Within PET-MAD-S 1.6 (machine-learned potential), Zn4Be3Se3Te4 (R3m, No. 160) is found to have a mean atomic volume of 23.5 Å³ per atom.

HgGaCl4 (P-1, No. 2) was studied in r²SCAN+D3(BJ), where its mean atomic volume equals 26.8 Å³ per atom.

Within DFT (r2SCAN), Y2Co3RuGe4 (P-4m2, No. 115) is found to have a mean atomic volume of 16.2 Å³ per atom.

Within PET-OMat-S (machine-learned potential), Hf2NiCu3AlGa (P3m1, No. 156) ((0001) biaxial strain, ε = +2.25%) is found to have a mean atomic volume of 15.4 Å³ per atom.